Simulation summary

When Cl on As's site in Al8SbAs7 (F-43m) (an ordered alloy, on the 24g site with 4 Al neighbours at a mean 2.47 Å) is calculated with DD-RSH-CAM, the nearest-neighbor Cl-Al distance (charge state +2) is 2.43 angstrom, the Cl dopant offset from the lattice site at q = +2 is 0.29 angstrom, the nearest-neighbor Cl-Al distance (charge state 0) is 2.35 angstrom and the Cl dopant offset from the lattice site at q = 0 is 0.99 angstrom.